{"formula": "rutile TiO2 with 2 Al for Ti and 1 O vacancy in 16 formula units", "case": "lowest arrangement found, (110) film at -1% biaxial strain, space group Fmm2, the ideal rutile cell's axes a ≤ b, single domain at 0 K and fixed strain", "xc": "r²SCAN+rVV10 with PBEsol's Born charges and ε∞", "remark": "this method missed its lab check; the rutile cell can't hold a distortion that may lower it; functionals disagree on how polar it is; for one orientation of the dopants; seems to include a switch that may be irreversible; the cell is polar, so this may be a frozen ferroelectric's response; undoped rutile TiO2 comes out much too soft", "effective dielectric constant perpendicular to the film plane over a ±1 MV/cm field range": 131, "out-of-plane polarization change ΔP_⊥ under a field of 1 MV/cm applied in the stiffer sense [μC/cm2]": 5.97, "ESD (1 MV/cm, field normal to film, stiffer sense) [J/cm³]": 2.62}
{"formula": "initially clean, siloxane-capped alpha-quartz SiO₂(0001) after adsorption of 4.9 × 10¹⁴ HBr molecules/cm²", "case": "removal of one surface atom as H2O(g), 1.44 nm² supercell", "xc": "HSE06//r²SCAN+rVV10", "remark": "not checked against measurements; a rebuilt layer, which a real surface needn't reach; an upper bound", "energy cost of removal at the easiest site found, with any ligands abstracted from the surface [eV]": 0.71}